SrMg3Se4 (space group No. 221) by PET-OMAD-S (machine-learned potential) => formation energy referenced to the Fm-3m phases of MgSe and SrSe 128.7 meV/atom
TiAl3 (titanium trialuminide) (space group No. 12), V(Al) (q = 0) (next to 12 Al), supercell of 24 atoms by r²SCAN => mean radial shift ⟨Δr⟩ of the defect's first neighbours (negative if inward) -0.021 Å, maximum atomic displacement in the host lattice 0.104 Å